Simulation summary

| Formula | Symmetry | System | Theory | Remark | Result |
|---|---|---|---|---|---|
| the aqueous oxidation of the Si-C bond of Si(OH)3-CH3 (a cluster model of a low-k organosilicate) by H2SO5 | - | 3 further explicit waters, etchant at 1 mol/L, its parts already together, multistep oxidation | ωB97M-V/C-PCM//B3LYP-D4 | this method missed its lab check; probably too high, as this functional overestimates saddles with a long O-O bond | activation free energy at 25 °C (largest rise from the reactants or any earlier minimum) 167.0 kJ/mol; log10 of the per-bond transition state theory rate in s⁻¹ at 25 °C with 1 M preformed etchant complex -16.5 |
| methylated amorphous SiO2 (a model of SiOCH), with 2.8 Si-CH3 and 1.4 OH per nm² | - | trimethoxy(propyl)silane adsorbed, 1.45 nm² cell | optB88-vdW//r²SCAN+rVV10 | not checked against measurements; one patch of a glass that a learned potential made; the slab may have a lower form | energy of molecular adsorption, with negative values meaning bound -1.26 eV |
| gas-phase reaction SiCl3N(C(CH3)(NCH(CH3)2))(CH(CH3)2) → SiCl3NHCH(CH3)2 + CH3CH(CH3)NCCH2 | - | - | PBE0-D3(BJ) | not checked against measurements | molar enthalpy of reaction at 298 K 151.9 kJ/mol; reaction entropy change, ΔS_r, at 298 K and 1 bar 216 J/(mol K) |
| O vacancy–NH complex near the amorphous SiO2/amorphous InGaZnO4 interface (model 2) | - | 1.7 Å from interface 1 on the amorphous SiO2 side | HSE06 | one site in one model; this method missed its lab check | (+2/0) charge transition level above the a-InGaZnO4 VBM 0.72 eV |
| gas-phase ion-pair formation e⁻ + Ru(allyl)I(CO) → Ru(allyl)I⁻ + CO⁺ + e⁻ | - | - | PBE0-D3(BJ)//ωB97X-D3(BJ) | not checked against measurements | thermodynamic threshold (T = 0 K) 14.32 eV |
| reaction Nb(CH3)3Cl2(g) + 6 SiH3Cl(g) → NbSi2(s) + 3 SiH2Cl2(g) + SiCl2(g) + 9/2 H2(g) + 3 CH4(g) | - | - | ωB97M-V with measured sublimation enthalpies and rev-vdW-DF2's formation energy of the solid | this method missed its lab check | ΔH_298K for the reaction -4.30 eV |
| gas-phase dissociative electron attachment e⁻ + AcOtBu → OtBu⁻ + CH3CO | - | parent molecule: tert-butyl acetate | ωB97M-V//ωB97X-D3(BJ) | not checked against measurements | thermodynamic threshold (T = 0 K) 2.42 eV |
| zinc blende ZnSe | F-43m, no. 216 | Cl in an interstitial position | HSE06 | a lower state may be missing; the host's gap may be too narrow; this method missed its lab check | E(+/−) - E_VBM 1.33 eV; E_CBM - E(+/−) 1.09 eV |
| clean (0001) surface of ruthenium | - | tricarbonyl(2,3-dimethylbutadiene)ruthenium adsorbed on a full inhibitor layer of 3-hexyne (bound by hexyne → C6H9* + ½ H2; 3.2 per nm²), less one molecule per cell,, cell footprint 1.57 nm² | rev-vdW-DF2//r²SCAN+rVV10 | not checked against measurements; the adsorbed precursor has a lower state, perhaps behind a barrier | energy of molecular adsorption, with negative values meaning bound -0.46 eV |
| freestanding MoS2 monolayer with adsorbed Cr(CO)6 | - | molecularly adsorbed at 0.72 per nm² | r²SCAN+rVV10 | not checked against measurements | adsorption energy E_ads (negative = exothermic) -0.35 eV |
| clean (111) surface of copper | - | reaction Ru(tmm)(CO)3 → Ru(tmm)(CO)2* + CO* (Ru(tmm)(CO)3 = tricarbonyl(trimethylenemethane)ruthenium) at a full inhibitor layer of acetylacetone (enol) (bound by Hacac → C5H7O2* + ½ H2; 2.7 per nm²), surface cell area 1.48 nm², p = 10 Pa | transition-state theory on r²SCAN+rVV10 | not checked against measurements; from a constrained structure, not a true saddle; the inhibitors move aside, over an unknown barrier; the top may be a constrained point on the way into the layer; with estimated vibrations | Arrhenius activation energy at 250 °C, relative to the adsorbed state 0.72 eV; lg(A/s⁻¹) for the forward reaction of the adsorbed reactant, T = 250 °C 12.1; log10[k(250 °C)/s⁻¹] for the adsorbed precursor state reacting 5.1; log10(k_−1/s⁻¹) for the reverse step at 250 °C -0.9; log10 of the forward rate per site in s⁻¹ at 250 °C, ignoring the reverse reaction -5.5 |
| SiI4 adsorbed on amorphous Al2O3 with 7.2 OH per nm² | - | coverage 0.90 per nm², intact | r²SCAN+rVV10 | one small patch, and a learned potential made the glass; the surface is metastable, as it has a lower form; at best metastable, as a reacted form is lower in r2SCAN+rVV10 | adsorbate net charge from Bader analysis 0.08 e; adsorbate-induced shift of the vacuum level 1.45 eV |
| c-Si | - | N in an interstitial position, 1×10²⁰ cm⁻³ of defects in the +1 charge state, neglecting phonon-carrier scattering | r²SCAN + T-matrix and Boltzmann transport | this method missed its lab check on dopants that give free carriers; rough, as an atom is too loosely held to be harmonic | suppression of the phonon thermal conductivity at room temperature 57 %; extra thermal resistivity at room temperature 8.0 m K/kW |
| the aqueous cleavage of the W-O bond of WO2(OH)-OWO2OH (a cluster model of WO3) by OH⁻ | - | 3 further explicit waters, etchant at 1 mol/L, hydrolysis | r²SCAN-D4/SMD//B3LYP-D4 | this method missed its lab check; the metal has fewer neighbors than in many solids, so may react far more easily than its film; the metal may hold too few waters; ωB97M-V's barriers on metals are below measured ones; forms with a further bridge, which can be much lower, were left out | activation free energy at 25 °C (largest rise from the reactants or any earlier minimum) 36.9 kJ/mol; decadic logarithm of the Eyring–Polanyi rate per bond in s⁻¹ at 25 °C with etchant at 1 mol dm⁻³ 6.3 |
| Pca2_1 ZrO2 (111) slab in vacuum (5 cation layers) | - | polar c axis, F⁻ adsorption on the positive face and H⁺ adsorption on the negative face, 1 of each per 46 Å² surface cell | r²SCAN+rVV10 | not checked against measurements; sensitive to the arrangement of H; the k-mesh can miss a band edge | ionization potential of the positively poled surface 7.40 eV; IE of the P⁻ face 6.27 eV; electron affinity E_vac − E_C on the side with positive bound polarization charge 3.14 eV; E_ea (negatively polarised face) 2.01 eV; theoretical electronic band gap (counting any surface states) 4.26 eV |
| single Fe atom on suspended single-layer 1H-MoSe2 with one V_Se in the top face | - | - | RPBE on r²SCAN+rVV10 geometries | not checked against measurements | permeation barrier through the sheet from the upper side, relative to the adsorption site where the atom lands 2.53 eV; energy barrier for penetration through the sheet from below, measured from the landing site 0.70 eV |
| the aqueous cleavage of the Hf-N bond of Hf(OH)3-NH2 (a cluster model of the oxidised surface of a nitride of Hf) by OH⁻ | - | 3 further explicit waters, etchant at 1 mol/L, hydrolysis | r²SCAN-D4/SMD//B3LYP-D4 | this method missed its lab check; the metal has fewer neighbors than in many solids, so may react far more easily than its film; the metal may hold too few waters; ωB97M-V's barriers on metals are below measured ones | activation free energy at 25 °C (largest rise from the reactants or any earlier minimum) 43.0 kJ/mol; decadic logarithm of the Eyring–Polanyi rate per bond in s⁻¹ at 25 °C with etchant at 1 mol dm⁻³ 5.3 |
| pristine cobalt (0001) substrate | - | surface Co atom (bonded to 9 Co, and to N of the adsorbate; 0.2 Å above the adsorbate-free surface's top heavy atom) beside the adsorbed product of the step aniline → NHPh* + H* (aniline dissociates at a bond to H), adsorption density 1.19 nm⁻² | r²SCAN on r²SCAN+rVV10 geometries | the product may have lower forms | ground-state QTAIM charge of Co 0.19 e; Bader charge on core-ionised Co, counting the hole's positive charge 0.06 e; m_spin at the Co site (ground state) 1.89 μB; local spin moment of Co in the presence of the core hole 0.55 μB |
| bare palladium (111) facet | - | etch step Cl2(g) → 2 Cl (each on 3 Pd) (Cl2 breaking its Cl-Cl bond), simulation cell with a 1.05 nm² cross-section parallel to the surface | r²SCAN+rVV10 | not checked against measurements; no saddle was found; r2SCAN+rVV10's magnetism here may be an artefact | ΔE‡ relative to the initial state 0.00 eV |
| •Si≡C_3 centre near the polar-face 4H-SiC/SiO2 interface | - | 0.8 Å into the 4H-SiC from interface 1, the Si face, (0001), of 4H-SiC against SiO2, total charge 0, reaction: Si• + HCl → Si-Cl + H | HISS | one path at one site in one model; the released atom ends up bonded, not free; an end point may not be fully relaxed; the reactants have a lower arrangement; not checked against measurements | energy change from the isolated neutral dangling bond and gaseous HCl to the initial state 0.71 eV |
| the gas-phase reaction H2O + SiCl(OSiH3)3 → HCl + Si(OH)(OSiH3)3 | - | second reactant: a molecular model of a chloride; surface modeled: silica | ωB97X-D3(BJ) | - | change in entropy from reactants to products at 298 K and 1 bar -7.2 J/(mol K); ΔZPE of reaction -4.9 kJ/mol |
| amorphous In-Ga-Zn oxide (In:Ga:Zn = 4:2:3) | - | O atom (bonded to 3 In; to 3 In and 1 Zn without the defect; 2.50 Å from the defect) at an O vacancy holding two H (charge +2; as one H on metal and a hydroxyl; the missing O was bonded to 1 In, 1 Ga and 2 Zn; nearest metals Ga at 1.8 Å, Zn at 2.1 Å, In at 2.5 Å, Zn at 2.9 Å and Zn at 3.5 Å) | LAK on r²SCAN geometries | such values missed their lab check; a learned potential made the glass | oxygen-17 quadrupolar coupling C_Q 4.00 MHz |
| GaAs(110), with one OH on each top Ga and one H on each top As | - | etch step *Ga + *AsH2 + HCl(g) → *Ga-Cl + AsH3(g) (HCl turning AsH2 into AsH3; once the site has reacted with 1 HCl), simulation cell with a 1.35 nm² cross-section parallel to the surface | rev-vdW-DF2//r²SCAN+rVV10 | not checked against measurements; a better way to the gas may need less; a surface atom is also pulled from its site; the surface is metastable, as it has a lower form | product desorption energy -0.08 eV |
| In2O3 with an amorphous structure | - | In atom (bonded to 6 O; to 5 O without the defect; 3.79 Å from the defect) at interstitial H (charge -1; as a hydroxyl; nearest metals In at 2.3 Å, In at 2.6 Å, In at 2.7 Å, In at 2.8 Å and In at 3.0 Å) | r2SCAN | such values missed their lab check, which had only other elements; a learned potential made the glass; it may ionize in a larger cell; metals trap two of the electrons, and in HSE06 such forms are almost never as stable as charge +1; includes a lasting rearrangement of the glass | ¹¹⁵In quadrupole coupling C_Q (eQV_zz/h) 219 MHz; EFG asymmetry parameter η 0.74 |